DFT results

Compound & Case & Theory & Remark & Result \\
\hline
SiO$_2$ with an amorphous structure & reaction Si-O + HCl → Si-Cl + H-O of one molecule with one Si-O bond, 3 typical bonds, averaged & r2SCAN+rVV10 & barely checked against measurements; a learned potential made the glass; probably about 0.2 eV too low, to judge by coupled cluster on molecules; at some sites the attacked bond doesn't fully break & energy of the activated complex relative to the free gas and the bare glass 1.56 eV; E$_{act}$ with respect to the molecule's most favorable state next to the bond 1.82 eV \\
a-Si$_3$N$_4$ with an areal density of 4.3 per nm² for NH$_2$ and 4.3 per nm² for NH & reaction [C5H7O2]* + Ru(EtCp)2 → EtCp* + [C5H7O2]Ru(EtCp) (Ru(EtCp)2 = bis(ethylcyclopentadienyl)ruthenium) at a full inhibitor layer of acetylacetone (enol) (bound by Hacac + NH2* → C5H7O2* + NH3; 3.4 per nm²), 1.16 nm² of surface per supercell & optB88-vdW//r2SCAN+rVV10 & not checked against measurements; from a constrained structure, not a true saddle; its edge-sharing tetrahedra may be unusually reactive; one patch of a glass that a learned potential made; the slab has a lower form & apparent barrier (transition state vs. separated reactants) 6.60 eV; activation energy E$_a$ referenced to the adsorbed state 7.56 eV \\
bare TiN(100) & reaction Mo(cht)(CO)3 → C10H7MoO3* + H* (by C-H scission, on the surface's metal atoms; Mo(cht)(CO)3 = tricarbonyl(cycloheptatriene)molybdenum), 1.16 nm² cell & RPBE//r2SCAN+rVV10 & r2SCAN+rVV10 missed its lab check on barriers & apparent barrier (transition state vs. separated reactants) 1.69 eV \\
amorphous Al2O3 with 7.2 OH per nm² & reaction O-H* + GeH4 → O-GeH3* + H2, 1.11 nm² cell & rev-vdW-DF2//r2SCAN+rVV10 & r2SCAN+rVV10 missed its lab check on barriers; a higher saddle may lie on the way; a lower path may exist; one patch of a glass that a learned potential made; other bonds change too; the slab has a lower form & apparent barrier (transition state vs. separated reactants) 1.30 eV \\
hydroxylated ($\bar{1}$11) surface of monoclinic ZrO$_2$, with 4.5 bridging OH groups per nm² & reaction O-[C4H12NSi]* + MoO2Cl2 → O-MoOCl2(O[C4H12NSi])* at a full inhibitor layer of bis(dimethylamino)dimethylsilane (bound by SiMe2(NMe2)2 + H* → SiC4H12N* + C2H7N; 2.3 per nm²), less one molecule per cell,, 1.33 nm² of surface per supercell & rev-vdW-DF2//r2SCAN+rVV10 & not checked against measurements & apparent barrier (transition state vs. separated reactants) 0.68 eV; activation energy E$_a$ referenced to the adsorbed state 3.03 eV \\
Mo(110) (clean surface) & reaction [C5H7O2]* + Mo(NMe2)4 → NMe2* + [C5H7O2]Mo(NMe2)3* (Mo(NMe2)4 = tetrakis(dimethylamido)molybdenum) at a full inhibitor layer of acetylacetone (enol) (bound by Hacac → C5H7O2* + ½ H2; 3.3 per nm²), less one molecule per cell,, 1.54 nm² of surface per supercell & rev-vdW-DF2//r2SCAN+rVV10 & not checked against measurements; an unconfirmed saddle; the reference layer relaxed to a lower form & apparent barrier (transition state vs. separated reactants) 2.74 eV; activation energy E$_a$ referenced to the adsorbed state 3.57 eV \\
W(110) (clean surface) & reaction Hf(OtBu)4 → Hf(OtBu)3* + OtBu* (Hf(OtBu)4 = tetrakis(tert-butoxo)hafnium) at a full inhibitor layer of ethanol (bound by EtOH → C2H5O* + ½ H2; 6.7 per nm²), 1.48 nm² of surface per supercell & optB88-vdW//r2SCAN+rVV10 & not checked against measurements; from a constrained structure, not a true saddle & apparent barrier (transition state vs. separated reactants) 6.16 eV; activation energy E$_a$ referenced to the adsorbed state 7.27 eV; shift of the transition-state energy by the inhibitor, inhibited less uninhibited surface, each at its best site 8.59 eV \\
porous carbon-doped oxide (SiCOH) with a methyl-to-silicon ratio of 2:3 (Si$_{27}$C$_{18}$O$_{45}$H$_{54}$ supercell) & reaction Si-O + H2 → Si-H + H-O of one molecule with one Si-O bond, lowest value found among bonds of this type & r2SCAN on r2SCAN+rVV10 geometries & barely checked against measurements; the glass is a bond-switching model; probably about 0.2 eV too low, to judge by coupled cluster on molecules & energy of the activated complex relative to the free gas and the bare glass 2.57 eV \\
Ru(0001) (clean surface) & reaction [C6H15O3Si]* + Hf(MeCp)2Me(OMe) → Me* + [C6H15O3Si]Hf(MeCp)2(OMe)* (Hf(MeCp)2Me(OMe) = methoxo(methyl)bis(methylcyclopentadienyl)hafnium) at a full inhibitor layer of trimethoxy(propyl)silane (bound by Si(nPr)(OMe)3 → SiC6H15O3* + ½ H2; 1.9 per nm²), 1.57 nm² of surface per supercell & optB88-vdW//r2SCAN+rVV10 & not checked against measurements & apparent barrier (transition state vs. separated reactants) 1.21 eV; activation energy E$_a$ referenced to the adsorbed state 2.21 eV; reaction energy from the separated reactants to the adsorbed products 0.03 eV \\
non-crystalline HfO$_2$ with 6.7 surface OH groups per square nanometer & reaction [C2H5S]* + Hf(NMe2)4 → NMe2* + [C2H5S]Hf(NMe2)3 (Hf(NMe2)4 = tetrakis(dimethylamido)hafnium) at a full inhibitor layer of ethanethiol (bound by EtSH + OH* → C2H5S* + H2O; 3.3 per nm²), 1.19 nm² of surface per supercell & rev-vdW-DF2//r2SCAN+rVV10 & not checked against measurements; from a constrained structure, not a true saddle; one patch of a glass that a learned potential made; the products lie above the transition state & apparent barrier (transition state vs. separated reactants) 0.06 eV \\
bare Cu(111) & reaction Hf(NMe2)4 → C8H23HfN4* + H* (by C-H scission; Hf(NMe2)4 = tetrakis(dimethylamido)hafnium) at a full inhibitor layer of butyl(dimethylamino)dimethylsilane (bound by SiMe2(nBu)(NMe2) → SiC8H20N* + ½ H2; 1.3 per nm²), less one molecule per cell,, 1.48 nm² cell & rev-vdW-DF2//r2SCAN+rVV10 & not checked against measurements & apparent barrier (transition state vs. separated reactants) -0.23 eV; activation energy E$_a$ referenced to the adsorbed state 0.84 eV \\